cadmium fluoride, film, in (111) orientation,, about 10 Å thick | DFT (PBEsol) | IP: 8.32 eV
tetragonal NiIn2 (space group I4/mcm), (101) face, 6.3 Å film | DFT (PBEsol) | work function φ: 4.09 eV
monoclinic ordered Zr0.2Ti0.8N (space group C2/m), molybdenum replacing titanium (site 2 of 2), 1 in 12 | DFT (r2SCAN) | substitution energy: 3.04 eV
Sn3Si5 (space group P3m1), B substituting for Si (site 3 of 5), 1 in 20 | DFT (r2SCAN) | unit cell dimension a: 4.084 Å | lattice parameter c: 13.63 Å | ⟨d⟩ from the doped site to its 4 NNs: 2.245 Å | relative change in volume per atom: -2.744 %
monoclinic SbVSe4 (space group P2/m), freestanding sheet, 1 layer | DFT (LDA) | magnetic moment per atom: 0.00 μB per atom
hexagonal NbW2MoS8 (space group P-6m2), neutral missing sulfur atom (site 3 of 4), 36-atom cell, from the pure elements | PBE+D3(BJ) | E_f: 3.54 eV
CdZnS2 (space group P-4m2), Bi substituting for Cd, under -1.5% of biaxial strain in the (001) plane, 1 in 8 | DFT (PBE) | largest on-site spin moment: 0.227 μ_B
rock-salt SnAs (space group Fm-3m), (001) surface, 14.3 Å film | DFT (PBEsol) | work function φ: 4.33 eV